bare Al(111), surface Al atom (bonded to 8 Al, and to O of the adsorbate; 0.1 Å above the adsorbate-free surface's top heavy atom; one of 2 alike) beside reacted MoO2Cl2 (split into ClMo (on Al), 2 × O (on Al) and Cl (on Al)), coverage 0.91 per nm²
functional: r2SCAN+rVV10
remark: other products may be lower
lower end of the Al–Al bond-length range: 2.80 Å
maximum Al–Al bond length: 2.88 Å
bond length between surface Al and adsorbate O: 1.88 Å